At the RPBE//r2SCAN+rVV10 level, the removal of one surface atom as GeCl4(g) on Ge(111) terminated with 1 ML Cl (one per top Ge atom) and carrying an extra 9.6 Cl/nm² (1.25 nm² slab cell) (remark: not checked against measurements; a rebuilt layer, which a real surface needn't reach; an upper bound) shows a minimum removal energy over the sites sampled, any ligands coming from the surface of 0.23 eV.
At the RPBE//r2SCAN+rVV10 level, the removal of one surface atom as ZrCl4(g) on initially bare ZrN(100), after replacing 2.4 N per nm² by 3 Cl each (0.84 nm² cell) (remark: not checked against measurements; an upper bound) shows a minimum removal energy over the sites sampled, any ligands coming from the surface of 2.95 eV.
According to rev-vdW-DF2//r2SCAN+rVV10, the removal of one surface atom as SCl(g) on Cl-adsorbed monolayer MoS2 at a coverage of 8.6 Cl nm⁻² (1.40 nm² slab cell) (remark: not checked against measurements; a rebuilt layer, which a real surface needn't reach; an upper bound) has a minimum removal energy over the sites sampled, any ligands coming from the surface of 3.42 eV.
At the HSE06//r2SCAN+rVV10 level, the removal of one surface atom as CCl2(g) on diamond(100)-(2×1), with one H on each dimer atom, after replacing 4.0 H per nm² by Cl (1.01 nm² slab cell) (remark: not checked against measurements; an upper bound) shows a minimum removal energy over the sites sampled, any ligands coming from the surface of 9.57 eV.
According to rev-vdW-DF2//r2SCAN+rVV10, the removal of one surface atom as In(g) on O-covered InP(110) at a coverage of 16.3 O atoms/nm², starting from the clean surface (1.47 nm² slab cell) (remark: not checked against measurements; a rebuilt layer, which a real surface needn't reach; an upper bound) has a minimum removal energy over the sites sampled, any ligands coming from the surface of 6.73 eV.
At the RPBE//r2SCAN+rVV10 level, the removal of one surface atom as AuF(g) on bare Au(111) following fluorine adsorption, 3.4 × 10¹⁴ cm⁻² F added (0.87 nm² slab cell) (remark: not checked against measurements; an upper bound) shows a minimum removal energy over the sites sampled, any ligands coming from the surface of 1.95 eV.
According to RPBE//r2SCAN+rVV10, the removal of one surface atom as H2O(g) on initially bare monoclinic WO3(001), after adsorbing 2.8 HF per nm² (1.08 nm² cell) (remark: not checked against measurements; an upper bound) has a minimum removal energy over the sites sampled, any ligands coming from the surface of 0.40 eV.
At the RPBE//r2SCAN+rVV10 level, the removal of one surface atom as GeBr4(g) on initially bare (110)-oriented rutile GeO2 after replacement of 5.6 × 10¹⁴ O atoms/cm² with 2 Br per atom removed (1.07 nm² slab cell) (remark: not checked against measurements; a rebuilt layer, which a real surface needn't reach; an upper bound; sensitive to the slab's thickness) shows a minimum removal energy over the sites sampled, any ligands coming from the surface of -0.93 eV.
According to rev-vdW-DF2//r2SCAN+rVV10, the removal of one surface atom as ZnF2(g) on fluorinated ZnO(10-10) (wurtzite, rearranged, with F) following O → 2 F substitution at 3.0 sites/nm² (1.34 nm² slab cell) (remark: not checked against measurements; a rebuilt layer, which a real surface needn't reach; an upper bound) has a minimum removal energy over the sites sampled, any ligands coming from the surface of 3.08 eV.
According to HSE06//r2SCAN+rVV10, the removal of one surface atom as GeH3(g) on Si0.5Ge0.5(100)-(2×1) bearing one H on each dimer atom, following adsorption of 4.9 HCl per square nanometre (1.23 nm² slab cell) (remark: not checked against measurements; a rebuilt layer, which a real surface needn't reach; an upper bound; one random arrangement of the alloy) has a minimum removal energy over the sites sampled, any ligands coming from the surface of 2.46 eV.
At the rev-vdW-DF2//r2SCAN+rVV10 level, the removal of one surface atom as LaF3(g) on initially bare hexagonal La2O3(0001), after adsorbing 7.5 HF per nm² (1.20 nm² cell) (remark: not checked against measurements; a rebuilt layer, which a real surface needn't reach; an upper bound) shows a minimum removal energy over the sites sampled, any ligands coming from the surface of 7.56 eV.
At the r2SCAN+rVV10 level, the removal of one surface atom as AgO(g) on initially bare Ag(111), after adsorbing 20.8 O per nm² (0.86 nm² cell) (remark: not checked against measurements; a rebuilt layer, which a real surface needn't reach; an upper bound; the slab may be too thin) shows a minimum removal energy over the sites sampled, any ligands coming from the surface of 3.96 eV.
At the rev-vdW-DF2//r2SCAN+rVV10 level, the removal of one surface atom as CoCl3(g) on initially bare CoSi2(111), ending in a Si-Co-Si trilayer, after adsorbing 12.8 Cl per nm² (1.10 nm² cell) (remark: not checked against measurements; a rebuilt layer, which a real surface needn't reach; an upper bound) shows a minimum removal energy over the sites sampled, any ligands coming from the surface of 5.33 eV.
At the RPBE//r2SCAN+rVV10 level, the removal of one surface atom as TiI4(g) on I-covered TiN(100) at a coverage of 8.4 I atoms/nm², starting from the clean surface (0.71 nm² slab cell) (remark: not checked against measurements; an upper bound) shows a minimum removal energy over the sites sampled, any ligands coming from the surface of -0.22 eV.
At the HSE06//r2SCAN+rVV10 level, the removal of one surface atom as CBr4(g) on H-passivated 4H-SiC(000-1), one H per surface C, after H→Br exchange of 9.2 atoms per nm² (0.98 nm² slab cell) (remark: not checked against measurements; a rebuilt layer, which a real surface needn't reach; an upper bound; on the hexagonally stacked one of this polytype's two terraces) shows a minimum removal energy over the sites sampled, any ligands coming from the surface of 7.89 eV.
According to r2SCAN+rVV10, the removal of one surface atom as IrF4(g) on F/O/Ir(111) with θ_O = 0.25 ML (fcc, 2×2) and 7.9 F nm⁻² (1.02 nm² slab cell) (remark: not checked against measurements; a rebuilt layer, which a real surface needn't reach; an upper bound) has a minimum removal energy over the sites sampled, any ligands coming from the surface of 5.06 eV.
According to HSE06//r2SCAN+rVV10, the removal of one surface atom as GaCl3(g) on InGaZnO4 (amorphous, initially bare) after HCl adsorption to a surface coverage of 3.4 per square nanometer (1.16 nm² slab cell) (remark: not checked against measurements; a rebuilt layer, which a real surface needn't reach; an upper bound; one patch of a glass that a learned potential made) has a minimum removal energy over the sites sampled, any ligands coming from the surface of 4.81 eV.
According to RPBE//r2SCAN+rVV10, the removal of one surface atom as InBr3(g) on otherwise bare In2O3(111) slab in the bixbyite structure carrying 5.1 adsorbed HBr per nm² (1.78 nm² slab cell) (remark: not checked against measurements; a rebuilt layer, which a real surface needn't reach; an upper bound) has a minimum removal energy over the sites sampled, any ligands coming from the surface of 0.77 eV.
According to r2SCAN+rVV10, the removal of one surface atom as TaF(g) on cubic TaN(100) from a bare start, with 2.6 N per nm² substituted, each by 3 F (0.77 nm² slab cell) (remark: not checked against measurements; an upper bound; its electronic state is in doubt; r2SCAN+rVV10's magnetism here may be an artefact; the starting surface has a lower form) has a minimum removal energy over the sites sampled, any ligands coming from the surface of 8.53 eV.
According to HSE06//r2SCAN+rVV10, the removal of one surface atom as SiCl4(g) on β-Si3N4(0001) with 6.0 OH and 6.0 NH per nm², after adsorbing 2.7 HCl per nm² (1.50 nm² slab cell) (remark: not checked against measurements; a rebuilt layer, which a real surface needn't reach; an upper bound; the starting surface has a lower form) has a minimum removal energy over the sites sampled, any ligands coming from the surface of 4.43 eV.
At the r2SCAN+rVV10 level, the removal of one surface atom as SiF4(g) on α-quartz SiO2(0001) with 9.7 F per nm², after replacing 2.8 O per nm² by 2 F each (1.44 nm² slab cell) (remark: not checked against measurements; an upper bound) shows a minimum removal energy over the sites sampled, any ligands coming from the surface of 1.88 eV.
At the HSE06//r2SCAN+rVV10 level, the removal of one surface atom as SiCl(g) on Cl-for-OH exchanged Si(111) (2.6 per nm²) starting from one OH on every top Si (1.15 nm² slab cell) (remark: not checked against measurements; an upper bound) shows a minimum removal energy over the sites sampled, any ligands coming from the surface of 6.10 eV.
At the RPBE//r2SCAN+rVV10 level, the removal of one surface atom as WO2F2(g) on W(110), with half a layer of O in threefold hollows (2×1), after adsorbing 10.6 F per nm² (1.13 nm² cell) (remark: not checked against measurements; a rebuilt layer, which a real surface needn't reach; an upper bound) shows a minimum removal energy over the sites sampled, any ligands coming from the surface of 2.36 eV.
At the rev-vdW-DF2//r2SCAN+rVV10 level, the removal of one surface atom as AlF3(g) on initially bare AlN(10-10), after adsorbing 13.0 F per nm² (0.93 nm² cell) (remark: not checked against measurements; a rebuilt layer, which a real surface needn't reach; an upper bound; not fully relaxed) shows a minimum removal energy over the sites sampled, any ligands coming from the surface of 3.44 eV.